Simulation summary

Calculations on Ir1 Li2 Na2 O4 (C2/m) with DFT (r2SCAN) yield a magnetic moment per atom of 0.11 μB per atom.
Calculations on F4 Mg1 O4 V3 (Pm) with r2SCAN+U yield a magnetic moment per atom of 0.42 μB per atom.
With DFT (r2SCAN), we obtain for Ti4PdZn5 (P4/mmm) a magnetic moment per atom of 0.00 μB per atom.
With r2SCAN+rVV10, we obtain for Br2 Cl4 K2 Tc1 (C2/m) a magnetic moment per atom of 0.00 μB per atom.
With r2SCAN+U+rVV10, we obtain for Am1 Cr1 I6 (C2/m) a magnetic moment per atom of 1.12 μB per atom.
With DFT (r2SCAN), we obtain for Li3 Pu1 S3 (R-3) a magnetic moment per atom of 0.71 μB per atom.
With DFT (r2SCAN), we obtain for Co3 Fe1 (P6_3/mmc) a magnetic moment per atom of 2.05 μB per atom.
Calculations on Ag3ThI2Cl6 (C2/m) with r2SCAN+rVV10 yield a magnetic moment per atom of 0.04 μB per atom.
With DFT (r2SCAN), we obtain for Fe2 Ge1 Sc6 (Immm) a magnetic moment per atom of 0.18 μB per atom.
With DFT (r2SCAN), we obtain for Mn5 V4 W1 (P4/mmm) a magnetic moment per atom of 0.25 μB per atom.
Calculations on F8 K3 Zn2 (R-3m) with DFT (r2SCAN) yield a magnetic moment per atom of 0.08 μB per atom.
With DFT (r2SCAN), we obtain for Cu3 Gd3 Sb4 (I-43d) a magnetic moment per atom of 0.70 μB per atom.
With DFT (r2SCAN), we obtain for V2Mo3Cr4 (P-3m1) a magnetic moment per atom of 0.00 μB per atom.
Calculations on UHSeI (R3m) with r2SCAN+rVV10 yield a magnetic moment per atom of 0.50 μB per atom.
Calculations on Cs2 F6 Nb1 (Cmcm) with DFT (r2SCAN) yield a magnetic moment per atom of 0.11 μB per atom.
With DFT (r2SCAN), we obtain for Fe1 Ir1 S4 (P2_1/c) a magnetic moment per atom of 0.07 μB per atom.